[DFT-PBEsol] beta-Hg, (100) surface plane, 13.3 Å film: density of states within about 0.2 eV of the Fermi energy = 0.197 states/eV per atom
[DFT-PBEsol] bct In, (001) surface plane, 6.7 Å film (remark: doubtful): density of states within about 0.2 eV of the Fermi energy = 0.423 states/eV per atom
[MS2] CaF2-type Al2Pt, (111) surface plane, 13.6 Å film (remark: doubtful): density of states within about 0.2 eV of the Fermi energy = 0.433 states/eV per atom
[vdW-DF-cx] Ag2Sc [No. 139], (110) surface plane, 12.6 Å film: density of states within about 0.2 eV of the Fermi energy = 0.665 states/eV per atom
[DFT-PBE] Pt2Si [I4/mmm], (100) surface, 9.8 Å film: density of states within about 0.2 eV of the Fermi energy = 0.443 states/eV per atom
[DFT (LDA)] NiAs-type CrTe [P63/mmc], (10-10) surface, 7.0 Å film: density of states within about 0.2 eV of the Fermi energy = 0.586 states/eV per atom, spin polarization around the Fermi energy = 18.79 %, largest on-site spin moment = 3.746 Bohr magnetons
[DFT (LDA)] MoP [No. 187], (11-20) surface plane, 8.0 Å film: density of states within about 0.2 eV of the Fermi energy = 0.942 states/eV per atom
[DFT-PBEsol] orthorhombic IrSi: density of states within about 0.2 eV of the Fermi energy = 0.425 states/eV per atom
[PW91] SnZnAsSb [No. 160] (remark: doubtful): density of states within about 0.2 eV of the Fermi energy = 0.037 states/eV per atom
[DFT-PBEsol] W2Ti [No. 164], (0001) surface plane, 8.2 Å film: density of states within about 0.2 eV of the Fermi energy = 0.954 states/eV per atom
[WC] AgTi2 [No. 139], (001) surface plane, 18.1 Å film: density of states within about 0.2 eV of the Fermi energy = 1.285 states/eV per atom
[DFT-PBE] gamma AlTi: density of states within about 0.2 eV of the Fermi energy = 0.916 states/eV per atom, Fermi-surface average of vF = 3.643 10⁵ m/s
[PBE+SOC] rocksalt LaTe, (001) surface plane, 13.0 Å film: density of states within about 0.2 eV of the Fermi energy = 0.771 states/eV per atom
[DFT (r2SCAN)] C54 TiSi2 [No. 70], (001) surface plane, 12.7 Å film: density of states within about 0.2 eV of the Fermi energy = 0.530 states/eV per atom
[rev-vdW-DF2] HfSeTe [No. 156], two-dimensional (2D) nanosheet, 1 layer: density of states within about 0.2 eV of the Fermi energy = 0.203 states/eV per atom
[DFT (r2SCAN)] EuSrO2 [P4/mmm], (110) surface, 7.7 Å film: density of states within about 0.2 eV of the Fermi energy = 0.456 states/eV per atom, spin polarization around the Fermi energy = 96.95 %, largest on-site spin moment = 6.690 Bohr magnetons